DFT results

Within a dielectric-dependent hybrid+SOC, the junction between KTaO₃ and KNbO₃ on SrTiO₃(001) (remark: this method failed a lab check: barrier for electrons) is found to have a conduction band offset ΔEc (positive if lower in the first layer) of -0.672 eV. P63/mmc WS2(0001) on Cmc21 SrBi2Ta2O9(110) was studied in r²SCAN+rVV10, where its smallest cross-interface atomic separation equals 2.80 Å and its interface dipole potential step ΔV equals -0.153 eV.